formula & symmetry & case & expt. & theory & remark & result \\
\hline
Ta3Mo3Pt2 & R32 & - & - & AM05 & - & calculated E_gap 0.0 eV \\
Al2B3N5 & Imm2 & at 3 gigapascals & - & PET-OMat-S+D3(BJ) (machine-learned potential) & - & cell volume per atom 7 Å^3/atom \\
NbSnO4 & P213 & - & - & r2SCAN & doubtful: two programs disagree under PBEsol & heat of formation -2.1 eV per atom \\
HfGe2 & Cmcm & -4.5% biaxial strain in the (010) plane & - & MACE-MPA-0 (machine-learned potential) & - & lowest q = 0 optical phonon frequency ν_opt (minus sign if imaginary) 74.16 1/cm \\
alpha-V2O5 & Pmmn & +1% biaxial strain in the (001) plane, other dimensions held & unstrained V2O5 (Pmmn): band gap 2.2 eV & LDA & - & calculated E_gap 1.7 eV \\
CsSrH2F & P4/mmm & - & - & DD-r2SCANH+SOC & - & calculated E_gap 5.5 eV \\
HfPtPdCu & I-4m2 & +2.4% biaxial strain parallel to (001) & - & r2SCAN & - & (001) out-of-plane strain -2.756 % \\
VRu2Zn & P4/mmm & - & - & vdW-DF3-opt2 & - & c13 185.2 GPa; c33 284.6 GPa; c44 93.06 GPa; Poisson's ratio (Voigt–Reuss–Hill average) 0.328; longitudinal wave velocity of the polycrystalline aggregate 5.954 km/s; transverse sound velocity vt of the polycrystalline aggregate 3.013 km/s \\
In2Au4AsBi & Fmmm & in the In2Au4SbBi lattice & - & AM05 & doubtful & electronic density of states near the Fermi level (within about 0.2 eV) 0.483 states/eV per atom \\
Ba2MgBi2 & Cmc21 & - & - & PBEsol & - & transverse sound velocity vt of the polycrystalline aggregate 1.603 km/s; Debye temperature from elastic constants 156.6 K \\
beta-WP2 & - & +2% biaxial strain parallel to (100) & - & PBEsol & - & electronic density of states near the Fermi level (within about 0.2 eV) 0.181 states/eV per atom; ΔE vs. the undeformed cell 15.34 meV per atom; average in-plane stress (tensile positive) 8.217 GPa \\
LiAuSi2 & P-6m2 & - & - & PET-MAD-S 1.6 (machine-learned potential) & without LO-TO splitting & highest phonon wavenumber at q = 0 (without LO–TO splitting) 716 1/cm \\
ReMo2Mn & F-43m & - & - & MS2 & not the ground state & electronic density of states near the Fermi level (within about 0.2 eV) 0.644 states/eV per atom; mean Fermi speed 2.824 10⁵ m/s; spin polarization near EF 33.70 %; maximum spin magnetic moment on a single atom 2.700 μ_B \\
Lu2TaNbSe8 & C2 & - & - & PBEsol & - & cell volume per atom 23 Å^3/atom \\
Na2O & P42/mnm & - & - & r2SCAN & - & largest normal-mode wavenumber at the simulation cell's Brillouin-zone center 399.0 1/cm \\
YSc2N & R-3m & - & - & r2SCAN & - & heat of formation -1.0 eV per atom \\